First-principles data

crystal; system; method; remark; Fermi contact term for ⁶⁹Ga [MHz]; Ga-69 dipolar hyperfine constant A_dip (A∥ = A_iso + 2A_dip) [MHz]
α-GaN; lithium–boron complex (LiGa–BGa), charge -1, spin 1/2, about C1 symmetry, nucleus: Ga with 4 N at 1.94 to 2.00 Å, 3.27 Å from the atom with the most spin; r2SCAN on HSE06 geometries; "the isotropic part lacks core polarization; in a test radical the isotropic part was over 25% off the all-electron value"; -11.9; 0.66